First-principles data

Calculations on interstitial Al in Al2Ca in Fd-3m (in an open site, not as a dumbbell, lowest such form found) with r²SCAN + dilute-defect thermodynamics with r²SCAN vibrations (remark: not checked against measurements) yield a log10 of the equilibrium concentration per lattice site at 400 °C (stoichiometric crystal) of -19.0, a log10 of the equilibrium concentration per lattice site at 400 °C (0.2 at.% excess Al) of -16.8 and a log10 of the equilibrium concentration per lattice site at 400 °C (0.2 at.% excess Ca) of -22.2.